Q: What does DFT-PBEsol give for ordered AlP₀.₅Sb₀.₅ (Pmm2)?
A: The elastic Debye temperature is 364.5 K.

Task: estimate the DFT-PBEsol result for ordered CdSe₀.₁₂₅S₀.₃₇₅Te₀.₅ (P3m1).
Answer: elastic Debye temperature 160.2 K

Task: estimate the DFT-PBE result for ordered InP₀.₂₅As₀.₅Sb₀.₂₅ (Pmm2) (remark: doubtful).
Answer: elastic Debye temperature 230.7 K

Q: What does PET-MAD-S 1.6 (machine-learned potential) give for ordered Cd₀.₇₅Hg₀.₂₅Te (P4̄3m)?
A: The elastic Debye temperature is 117.9 K.

Q: What does DFT (LDA) give for PbCdSSe (R3m)?
A: The elastic Debye temperature is 198.3 K.

Task: estimate the MACE-MPA-0 (machine-learned potential) result for LaBiPb₂ (P4/mmm).
Answer: elastic Debye temperature 126.2 K

Q: What does DFT-PBEsol give for ordered In₀.₅Al₀.₅GaO₃ (R3)?
A: The elastic Debye temperature is 586.1 K.

Task: estimate the r2SCAN+D3(BJ) result for ordered TaAs₀.₅P₀.₅ (Pc).
Answer: elastic Debye temperature 419.3 K

Task: estimate the EAM (force field) result for L12 AlCu₃.
Answer: elastic Debye temperature 398.8 K

Task: estimate the DFT-PBEsol result for ordered MgS₀.₇₅Te₀.₂₅ (Pm).
Answer: elastic Debye temperature 275.4 K

Q: What does MACE-MPA-0+D3(BJ) (machine-learned potential) give for Al₄AsP₃O₁₆ (I4̄)?
A: The elastic Debye temperature is 383.4 K.

Q: What does EAM (force field) give for Al₃Ag (Pm3̄m)?
A: The elastic Debye temperature is 317.8 K.